Pr2GeBr2 in P-3m1, #164
functional: r²SCAN+rVV10
hole eff. mass (ab plane): 0.85 m_e
effective mass of holes in the c direction: 12 m_e

AcTc2O8Br in C2/m, #12
functional: r2SCAN
effective hole mass parallel to a: 12 m_e
hole effective mass along the b axis: 29 m_e

TbFe3(BO3)4 in P3121
functional: r²SCAN+U
hole eff. mass (ab plane): 4.0 m_e
effective mass of holes in the c direction: 5.7 m_e

KIr(HF2)F4 in P1, #1
functional: r2SCAN
hole effective mass along the b axis: 4.3 m_e

Ti3O5(SeO3) in P1, #1
functional: r2SCAN
hole mass along an axis tilted 19° from [110]: 2.0 m_e
hole mass along an axis tilted 26° from [1−10]: 4.5 m_e
hole mass along an axis tilted 20° from [10−1]: 6.1 m_e

C36H16F10O2 in P-1, #2
functional: r²SCAN+rVV10
hole effective mass at 4 degrees from the crystallographic a direction: 5.3 m_e

Ba2Zn2(PO4)2(TeO3) in P21/c, #14
functional: r2SCAN
hole effective mass at 2 degrees from the crystallographic a direction: 2.4 m_e
m_h at 2° to the (001) plane normal: 43 m_e

C12H18O2S in C2, #5
functional: r²SCAN+rVV10
hole effective mass along the b axis: 25 m_e
hole mass along an axis tilted 7° from [10−1]: 28 m_e